Calculated properties

We ran r2SCAN meta-GGA on Ba₃Ir₄Zn₄ in I4̄3m and found that its average energy of a set of vacancies is 1.74 eV. We ran r2SCAN+rVV10 on ordered HgTe₀.₅Se₀.₅ in R3m and found that its B0 is 47 GPa. When the Li₂Ag₈Pb₅Mg₅S₂₀ (211) surface in I4̄ is calculated with r2SCAN meta-GGA (remark: may be polar), the specific surface energy is 0.44 J/m2. When Sm(HSeO3)(SeO3)·2H2O in P212121 is calculated with r2SCAN+rVV10, the shear modulus is 15 GPa and the Young's modulus of elasticity is 41 GPa. We ran r2SCAN meta-GGA on Co₃NiIr₂ in Pm and found that its crystal density is 14.18 g/cc, its decomposition energy ΔEd (compound minus competing phases) is 23 meV atom⁻¹, its cohesive energy is 5.50 eV/atom and its density of states at the Fermi level is 0.76 per eV per atom. When Ni₃CoTe₈ in C2/m is calculated with r2SCAN meta-GGA, the formation enthalpy is -0.22 eV/atom. When Ag in an interstitial position in PbZn₆In₈Se₂₀ in I4̄ is calculated with r2SCAN meta-GGA, the binding energy of a single interstitial Ag atom is 0.27 eV, the volume change on inserting one Ag atom is 34.3 Å3 and the change in total magnetization of the cell upon insertion of one Ag atom is 0.99 μB. We ran r2SCAN meta-GGA on HfZrAs in I4/mmm and found that its shear modulus is 58 GPa and its Young's modulus of elasticity is 153 GPa. When ZrCoNi₄ in F4̄3m is calculated with r2SCAN meta-GGA, the maximum magnetic moment on an individual atom is 1.85 μB, the saturation magnetization is 0.41 T, the magnitude of the spin polarization at the Fermi level is 55 % and the energy advantage of parallel spin alignment over the best alternative arrangement is 49 meV per magnetic atom. We ran r2SCAN meta-GGA on GdTiNbO₆ in P2₁/c and found that its ΔE for the lowest-energy site swap of two unlike atoms is 0.16 eV. When Nd₃SiN₃ in P2₁/m is calculated with r2SCAN meta-GGA (remark: 4f moments left out), the magnetic moment is 0.00 Bohr magnetons per atom. When the Cs₂CuSbSe₄ (301) surface in I4̄ is calculated with r2SCAN meta-GGA (remark: may be polar), the specific surface energy is 0.24 J/m2. When Na2CaSi in F-43m is calculated with r2SCAN meta-GGA, the formation enthalpy is -0.14 eV/atom. When LaPd₃Au₂ in P6/mmm is calculated with r2SCAN meta-GGA, the formation enthalpy is -0.65 eV/atom. We ran HSE06 hybrid DFT on CsDyCdSe₃ in Cmcm (remark: 4f levels left out) and found that its calculated minimum vertical gap between the valence and conduction bands is 3.07 eV and its calculated band gap including spin-orbit coupling is 2.96 eV. When it is measured, the band gap is 2.51 eV (single crystal, (001) face). When the LaGa₆ (201) surface in C2/m is calculated with the study of adsorption in HSE06 (starting from r2SCAN's structures), the Ead of O using HSE06 is -0.58 eV.